Computed values

## clean Cu(111), Cl atom (bonded to 3 Cu of the surface) of reacted ZnCl2 (split into ClZn (on Cu) and Cl (on Cu)), 1.14 nm⁻² coverage
r²SCAN+rVV10 results
remark: other products may be lower
smallest r(Cl–Cu) to a substrate atom: 2.34 angstrom
maximum Cl–Cu bond distance to the substrate: 2.36 angstrom
height z (z = 0 at the top heavy atom of the adsorbate-free surface): 1.8 angstrom